* Hf₀.₅Zr₀.₅O₂, polar orthorhombic phase (Pca21), (011) thin film under +2% biaxial strain, one quasirandom Hf₁₆Zr₁₆O₆₄ supercell: r2SCAN+rVV10 ⟨Z*⟩ of Hf 5.24 e, ⟨Z*⟩ of Zr 5.32 e, ⟨Z*⟩ of O -2.64 e